Calculated properties

Compound  Symmetry  System  Theory  Remark  Result
m-ZrO$_2$  -  Ni dopant on a Zr site (Ni$_\text{Zr}$), net magnetization 2 μB (q = -2), 1 μB (q = -3)  DFT-r2SCAN  one vibration describes it poorly; one charge would lose its carrier to a band; such values missed their lab check  mean number of phonons emitted (Huang–Rhys factor) on relaxing in charge state -2 from the charge -3 geometry 54; effective phonon energy at charge -2, -2/-3 configuration coordinate 25 meV; effective phonon energy at charge -3, -2/-3 configuration coordinate 18 meV
cubic Sc$_2$O$_3$  Ia-3, cubic  N dopant on an O site (N$_\text{O}$), net magnetization 0 μB (q = +1), 1 μB (q = 0)  HISS  a lower electronic state was found; one vibration describes it poorly; such values missed their lab check  mean number of phonons emitted (Huang–Rhys factor) on relaxing in charge state +1 from the charge 0 geometry 30; effective phonon energy at charge +1, +1/0 configuration coordinate 84 meV; mean number of phonons emitted (Huang–Rhys factor) on relaxing in charge state 0 from the charge +1 geometry 86; effective phonon energy at charge 0, +1/0 configuration coordinate 49 meV
GaAs  -  O dopant on an As site (O$_\text{As}$), net magnetization 1 μB (q = 0), 0 μB (q = -1)  HISS  one charge is never the lowest (negative U); one vibration describes it poorly; from an extrapolated curve; such values missed their lab check  mean number of phonons emitted (Huang–Rhys factor) on relaxing in charge state 0 from the charge -1 geometry 70
alpha-CaF$_2$  -  H interstitial (H$_\text{i}$), net magnetization 0 μB (q = +1), 1 μB (q = 0)  HISS  one charge is never the lowest (negative U); one vibration describes it poorly; such values missed their lab check  mean number of phonons emitted (Huang–Rhys factor) on relaxing in charge state +1 from the charge 0 geometry 91; effective phonon energy at charge +1, +1/0 configuration coordinate 73 meV; effective phonon energy at charge 0, +1/0 configuration coordinate 42 meV
AlN  -  O interstitial (O$_\text{i}$), net magnetization 0 μB (q = 0), 1 μB (q = -1)  DD-r²SCAN  one charge is never the lowest (negative U); one vibration describes it poorly; such values missed their lab check  mean number of phonons emitted (Huang–Rhys factor) on relaxing in charge state 0 from the charge -1 geometry 68; effective phonon energy at charge 0, 0/-1 configuration coordinate 40 meV; effective phonon energy at charge -1, 0/-1 configuration coordinate 54 meV; full width at half maximum of the emission band at 0 K for hole capture at charge -1 0.57 eV
ZnTe  F-43m  Cl on Te's site, net spin 1 μB at charge 0 and 0 μB at charge -1  DD-r²SCAN  one charge is never the lowest (negative U); one vibration describes it poorly; from an extrapolated curve; such values missed their lab check  mean number of phonons emitted (Huang–Rhys factor) on relaxing in charge state -1 from the charge 0 geometry 78
4H-SiC  P63mc  Ge on Si's site next to interstitial H, on the quasi-cubic site of Si, net spin 0 μB at charge +1 and 1 μB at charge 0, in a metastable form at charge +1  HISS  one charge is never the lowest (negative U); one vibration describes it poorly; from an extrapolated curve; such values missed their lab check  mean number of phonons emitted (Huang–Rhys factor) on relaxing in charge state 0 from the charge +1 geometry 21
monoclinic HfO2  P21/c  interstitial H next to interstitial O, net spin 1 μB at charge -2 and 0 μB at charge -3, in a metastable form at charge -3  DD-r²SCAN  one charge is never the lowest (negative U); the pair isn't bound at some charges; one vibration describes it poorly; such values missed their lab check  mean number of phonons emitted (Huang–Rhys factor) on relaxing in charge state -2 from the charge -3 geometry 46; effective phonon energy at charge -2, -2/-3 configuration coordinate 58 meV; effective phonon energy at charge -3, -2/-3 configuration coordinate 36 meV
α-quartz SiO2  P3221  Al on Si's site next to interstitial H, net spin 0 μB at charge 0 and 1 μB at charge -1  DFT-HSE06  one charge is never the lowest (negative U); one vibration describes it poorly; from an extrapolated curve; such values missed their lab check  mean number of phonons emitted (Huang–Rhys factor) on relaxing in charge state -1 from the charge 0 geometry 83
hexagonal BN  -  Al dopant on a B site (Al$_\text{B}$), net magnetization 0 μB (q = 0), 1 μB (q = -1)  DFT-r2SCAN  one charge is never the lowest (negative U); one vibration describes it poorly; such values missed their lab check  mean number of phonons emitted (Huang–Rhys factor) on relaxing in charge state 0 from the charge -1 geometry 67; effective phonon energy at charge 0, 0/-1 configuration coordinate 26 meV; effective phonon energy at charge -1, 0/-1 configuration coordinate 24 meV; full width at half maximum of the emission band at 0 K for hole capture at charge -1 0.51 eV
rutile SnO$_2$  P4$_2$/mnm, tetragonal  C dopant on an O site (C$_\text{O}$), net magnetization 1 μB (q = +3), 0 μB (q = +2)  DFT-r2SCAN  it has rearranged away from the named sites; the same atoms are lower as another defect; one vibration describes it poorly; from an extrapolated curve; such values missed their lab check  mean number of phonons emitted (Huang–Rhys factor) on relaxing in charge state +2 from the charge +3 geometry 62
cuprite Cu$_2$O  -  Cl dopant on an O site (Cl$_\text{O}$), net magnetization 0 μB (q = +1), 1 μB (q = 0)  HISS  it has rearranged away from the named sites; one charge is never the lowest (negative U); one vibration describes it poorly; from an extrapolated curve; such values missed their lab check  mean number of phonons emitted (Huang–Rhys factor) on relaxing in charge state 0 from the charge +1 geometry 45
Si  -  complex formed by a native Si interstitial and Au at a substitutional site (Si$_\text{i}$–Au$_\text{Si}$), total magnetization (μB): 1 for q = 0, 0 for q = -1, metastable minimum for q = 0  HISS  it has rearranged away from the named sites; one charge is never the lowest (negative U); one vibration describes it poorly; such values missed their lab check  mean number of phonons emitted (Huang–Rhys factor) on relaxing in charge state 0 from the charge -1 geometry 59; effective phonon energy at charge 0, 0/-1 configuration coordinate 8 meV; mean number of phonons emitted (Huang–Rhys factor) on relaxing in charge state -1 from the charge 0 geometry 40; effective phonon energy at charge -1, 0/-1 configuration coordinate 11 meV; spectral width of the emission at T = 0 K (e⁻ capture, initial q = 0) 0.07 eV